DFT results

When ilmenite-type Cl3MnNa(10-11) (10.8 Å thick layer) is calculated with GGA-PBEsol, the surface formation energy is 0.25 J/m².
When CaO2(100) (Pna21, orthorhombic) (14.0 Å thick layer) is calculated with SCAN (remark: doubtful: it includes the strain energy of another functional's geometry), the surface formation energy is 1.35 J/m².
When AuSbTe(110) (C2/c, monoclinic) (8.4 Å thick layer) is calculated with PET-OMAD-S (machine-learned potential), the surface formation energy is 0.27 J/m².
When B2Ni5Zr(100) (Immm, orthorhombic) (8.4 Å thick layer) is calculated with DFT-LDA (remark: doubtful: it includes the strain energy of another functional's geometry), the surface formation energy is 2.95 J/m².